Simulation summary

MgPdAuZn [F-43m], (110) surface plane, thickness t = 13.3 Å | HSE06 (remark: doubtful: it includes the strain energy of another functional's geometry) | surface energy 1.0 J/m²
BeZn2Te3 [Imm2] | PBEsol+D3 | computed band gap 1.7 eV